When antiperovskite AuCa3N (uniaxial [001] strain of +1.2%) is calculated with GGA-PBEsol, the calculated band gap is 0.00 eV.

We ran optB88-vdW on tetragonal HfO4Zr in P-4m2, no. 115 and found that its calculated band gap is 4.33 eV.